Computed values

We ran DFT (r2SCAN) on Sb incorporated on the Si sublattice in 3C-silicon carbide in F-43m (charge +1) and found that its Sb self-force constant (same in all directions) is 29.6 eV/Å².